DFT results

| Crystal | Symmetry | Case | Method | Density of states within about 0.4 eV of the Fermi level [states/eV per atom] |
|---|---|---|---|---|
| TiSi₂ | P3₂12 | Bi(Ti), 1 out of 9 | r²SCAN | 0.385 |
| NbPt | P4/mmm | neutral Oᵢ, supercell size: 32 atoms | PBEsol | 0.622 |
| Ta₄W₃Ir | Pmmm | Hf(Ta) (next to 8 W), 12.5% Hf substitution | optB88-vdW | 0.569 |
| Ti₆IrGe₂ | P-62m | neutral V(Ti) (14-fold site), supercell size: 27 atoms | r2SCAN+SOC | 0.966 |